| formula | case | theory | remark | average interatomic distance in the bonds that stretch [angstrom] |
|---|---|---|---|---|
| amorphous SiO2 surface with 4.1 OH groups per nm² | band of the Si-O stretch of O bonded to C and Si (mixed with the C-C stretch of CH3 bonded to C; one mode per cell) at the reacting site after the step O-H* + SiMe3(OEt) → O-SiMe2(OEt)* + CH4, 1.5 nm² cell | rev-vdW-DF2 | one small patch, and a learned potential made the glass; the product may have lower forms | 1.680 |
| H-passivated Si(100)-2×1 surface made up of H–Si–Si–H dimers | band of the antisymmetric C-H stretch of CH3 bonded to C (2 modes per cell) at the reacting site after the step Si-H* + Ru(EtCp)(dmpd) → Si-Ru(EtCp)* + Hdmpd (dmpd = 2,4-dimethylpentadienyl), 1.2 nm² cell | PBEsol | the product may have lower forms | 1.103 |